[GGA-PBEsol] RuWO5 (Pmma), (100) surface, 9.6 Å film: E_vac − EF = 4.58 eV
[HSE] nickel(II) orthosilicate spinel, manganese atom occupying a nickel lattice site, site fraction 1/8: calculated maximum gap around the Fermi energy = 3.309 eV, calculated ε(lowest unoccupied) − ε(highest occupied) = 3.309 eV, total spin magnetic moment of the cell = 19 Bohr magnetons, largest atomic spin magnetic moment = 4.377 Bohr magnetons
[SevenNet-0 (machine-learned potential)] RbK2V3Cl18 (No. 44): ΔHf = -1.36 eV/atom
[r2SCAN+SOC] BaLaTe2 (No. 160), neutral native barium interstitial, 28-atom supercell: average DOS within approximately ±0.4 eV of the Fermi level = 0.564 states/eV per atom
[TM] MgVRu2 (P4/mmm) (remark: doubtful: it includes the strain energy of another functional's geometry): ΔHf = -0.21 eV/atom
[r2SCAN+SOC] ZrMoN (No. 129): ΔHf = -1.28 eV/atom
[LDA] L12 VPd3: ΔHf = -0.24 eV/atom
[HSE] Ti4InN3 (P63/mmc), P substituting for N (site 2 of 2), 4.17% P: calculated ε(lowest unoccupied) − ε(highest occupied) = 0.000 eV
[HSE] La2Pd5Si2 (No. 123), neutral palladium antisite on the lanthanum site (12-fold site), 36-atom host supercell, chemical potentials taken from the elemental phases (remark: doubtful: it includes the strain energy of another functional's geometry): formation energy E_f = 2.94 eV
[r²SCAN] MgMn2Pd5 (No. 12), silver atom occupying a palladium lattice site (next to 2 Mg, 4 Mn and 6 Pd), site fraction 1/20: substitution energy = 0.76 eV
[GGA-PBEsol] NaBaAgSnSe4 (I-4), (100) surface, 7.4 Å film: surface formation energy = 0.25 J m⁻²
[HISS] MgZn2N2 (No. 164), (11-20) slab, d_slab = 8.3 Å: ionization potential (IP) = 5.38 eV